crystal, system, functional, nitrogen–molybdenum bond distance in the defect center [angstrom], net spin magnetic moment [μ_B]
bixbyite In2O3, "nitrogen–molybdenum complex (NO–MoIn), charge +2, C1 symmetry", r²SCAN, 1.754, 0